Simulation summary

Mo4SSeTe6 (space group Pm) by HSE06@PBE -> calculated band gap 0.9 eV
indium oxide (space group #164) by DFT-r2SCAN -> calculated band gap 1.0 eV [experiment: In2O3 (Ia-3): band gap = 2.6 eV (298 K, indirect)]
ordered CdSe0.5Te0.5 (space group #156), -1.6% biaxial strain in the (0001) plane by DFT-HSE06 -> calculated band gap 1.1 eV
PdPtSi2 (space group #11), +2.4% uniaxial strain along [001], other dimensions held by DFT-PBE -> calculated band gap 0.0 eV
tetragonal lead titanate (space group #99) by GW (G0W0 from PBE) -> calculated band gap 3.2 eV
ordered ZnSn0.5Ge0.5O3 (space group #12), +2% uniaxial strain along [001] by HSE06@PBE -> calculated band gap 3.2 eV
La2RuFeSi2 (space group P-4m2) by TPSS -> calculated band gap 0.0 eV
GeSSe, 2D slab by DFT-r2SCAN -> calculated band gap 0.3 eV
wurtzite zinc oxide (space group #186) by DFT-r2SCAN -> calculated band gap 1.2 eV [experiment: band gap = 3.4 eV (wurtzite, 300 K)]
TaSbO5 (space group #107) by HSE06@PBE -> calculated band gap 3.8 eV
LiTl2SbI6 (space group #225) by DFT-HSE06 -> calculated band gap 2.3 eV
1T-tin disulfide by GLLB-SC -> calculated band gap 2.3 eV [experiment: band gap = 2.22 eV (hexagonal, 300 K)]